Simulation summary

Within MACE-MPA-0 (machine-learned potential), CuAu-ordered Ga2PAs (P-4m2) (-0.8% biaxial strain in the (001) plane) is found to have a volume of 22.0 Å^3/atom. Within GGA-PBE, GaIn3SbAs3 (Pm) (under biaxial strain of -1.5% in the (001) plane) is found to have a volume of 29.2 Å^3/atom.